Calculated properties

Formula, Symmetry, System, Functional, Result
SnZnTe2, P63mc, -, r2SCAN+D3(BJ), mean electron effective mass 0.29 electron masses
NbZr5CN5, P4/mmm, "neutral zirconium monovacancy (next to 1 C and 5 N), 48-atom supercell", r2SCAN+D3(BJ), density of states within about 0.4 eV of the Fermi level 0.272 states/eV per atom
Mg3ZnO4, Imm2, "(100) surface, 7.0 Å film", vdW-DF-C09, electron affinity 2.64 eV
MnRu2As, P4/mmm, "neutral H interstitial, 32-atom cell", r2SCAN+rVV10, density of states within about 0.4 eV of the Fermi level 0.505 states/eV per atom; spin polarisation near the Fermi level 67.95 %; net spin moment of the cell 31.2 μB; largest spin moment on one atom 3.647 μB
Nb5Ta2, I4/mmm, "neutral tantalum monovacancy, 35-atom supercell, Nb-rich conditions", PBEsol, formation energy 3.12 eV
AgAlSSe, Cc, -, r²SCAN, elastic Debye temperature 244.8 K
ordered SrZnGe0.5Sn0.5(11-20) surface, P-6m2, slab thickness = 6.7 Å, r²SCAN, work function 3.79 eV
GaHg2CuTe4, I-4, "substitutional zinc impurity at the copper site, site fraction 1/5", r2SCAN+D3(BJ)+SOC, calculated gap between filled and empty levels 0.000 eV